First-principles data

Task: estimate the r²SCAN+rVV10 result for Rb₂Se₅ (P2₁2₁2₁, orthorhombic).
Answer: elastic modulus c44 6.6 GPa, elastic modulus c55 8.0 GPa and elastic modulus c66 8.1 GPa